First-principles data

Crystal & Symmetry & Functional & Result \\
\hline
Cr$_{3}$Ni$_{5}$ & Cmmm, orthorhombic & r²SCAN & 450 nm reflectance 63 %; 550 nm reflectance 62 %; 633 nm reflectance 56 %; 650 nm reflectance 55 % \\
Ag2FeSbO6 & P21/c & r²SCAN+U & average atomic basin volume of silver from Bader analysis 14.4 Å³; average atomic basin volume of iron from Bader analysis 7.8 Å³; average atomic basin volume of antimony from Bader analysis 8.9 Å³; average atomic basin volume of oxygen from Bader analysis 11.7 Å³ \\
sarcopside-type Co$_{3}$(PO$_{4}$)$_{2}$ & - & r²SCAN+U & second-order elastic constant C$_{46}$ -13.4 GPa \\
Ni(AsF$_{6}$)$_{2}$ & P$\bar{1}$, triclinic & r²SCAN+U+rVV10 & shortest As–F distance 1.68 Å; shortest Ni–F distance 2.01 Å \\
NaOs2F11 & I4/mcm & r²SCAN & average atomic basin volume of sodium from Bader analysis 9.4 Å³; average atomic basin volume of osmium from Bader analysis 10.5 Å³; average atomic basin volume of fluorine from Bader analysis 14.9 Å³ \\
K$_{4}$NiF$_{6}$ & R$\bar{3}$c, rhombohedral & r²SCAN+U & V$_{zz}$ at the Ni nucleus 0.061 ×10²¹ V/m²; electric field gradient asymmetry η at the nickel nucleus 0.00; abs(C$_{Q}$) for Ni 0.237 MHz; highest ν$_{NQR}$(Ni) 0.119 MHz; V$_{zz}$ at the F nucleus 5.78 ×10²¹ V/m²; electric field gradient asymmetry η at the fluorine nucleus 0.13 \\
Ba$_{2}$MgZrS$_{5}$ & Cmc2$_{1}$, orthorhombic & r²SCAN+rVV10 & bulk modulus B 48 GPa \\
K3Sr2PuO6 & C2/m & r²SCAN+U & calculated band gap 1.9 eV \\